Formula  Symmetry  System  Theory  Remark  Workfunction [eV]  lab value
orthorhombic Ti3MoCN (010)  Imm2  6.3 Å thick film  PBE+rVV10L  -  3.61  -
C54 TiSi<sub>2</sub>  -  (1 0 0) slab, thickness t = 3.6 Å  DFT-PBE  -  3.95  TiSi2 (Fddd): work function 3.95 eV
SnSb<sub>2</sub>Te<sub>4</sub>  -  neutral Sn vacancy in a sheet, 28 atoms/cell  vdW-DF  -  5.07  -
tetragonal Re<sub>3</sub>Ir  #139  (1 0 0) slab, thickness t = 7.7 Å  DFT-PBEsol  -  4.99  -
Al  -  (1 1 1) slab, thickness t = 13.8 Å  WC  -  4.09  work function 4.3 eV (single crystal, (111) face)
FeB-type TiSi  Pnma  (001) surface, 5.0 Å film  DFT-PBE  -  4.30  -
Ni2SSe  P-6m2  (11-20) surface, 5.4 Å film  DFT-PBE  -  5.02  -
rock-salt MnO  -  (0 0 1) slab, thickness t = 4.3 Å  DFT-PBEsol  not the ground state  3.09  -
CsCl-type IrGa  Pm-3m  (110) surface, 6.5 Å film  DFT-PBE  -  5.00  -
ZrSi2-type HfGe<sub>2</sub>  -  (0 0 1) slab, thickness t = 3.8 Å  DFT-r2SCAN  doubtful  4.49  -
cubic NbRu<sub>2</sub>Al  #225  (1 1 0) slab, thickness t = 4.3 Å  DFT-r2SCAN  -  4.61  -
CuSe2  Pnnm  (110) surface, 7.9 Å film  DFT-r2SCAN  -  5.32  -
tetragonal SrCuNiAs<sub>2</sub>  #119  (1 0 0) slab, thickness t = 8.3 Å  DFT-PBE  -  3.75  -
FeAs2  Pnnm  (100) surface, 7.9 Å film  DFT-PBEsol  -  4.77  -
4H-Ag  -  (0001) slab, thickness t = 4.7 Å  PBE+D2  -  4.39  Ag (Fm-3m): work function 4.7 eV (mean of literature values)
rhombohedral WTiC<sub>2</sub>  #166  (10-10) slab, thickness t = 3.5 Å  DFT-PBE  -  3.93  -